LuNi2B2C (space group I4/mmm), (100) surface, 6.9 Å film by PBE → nearest-neighbor distance averaged over all atoms 1.827 Å, film thickness (nucleus to nucleus) 5.420 Å, shortest nearest-neighbor distance 1.456 Å